Computed values

H-terminated Si(111) (one H per surface Si) after addition of 2.6 HF per nm², recoil ejection of SiF3 from the surface, 1.15 nm² cell, 0 K, one simulation of a 5.535 eV kick along the outward normal to the whole SiF$_3$ unit, which is anchored by 1 Si-Si bond and whose Si sits 0.65 Å below the top atom by r2SCAN molecular dynamics -> force pulling the SiF3 back (at 14.8 fs) 2.15 eV/Å, force pulling the SiF3 back (at 31.3 fs) 2.31 eV/Å, force pulling the SiF3 back (at 50.8 fs) 1.96 eV/Å, force pulling the SiF3 back (at 73.3 fs) 1.63 eV/Å, force pulling the SiF3 back (at 103.3 fs) 0.81 eV/Å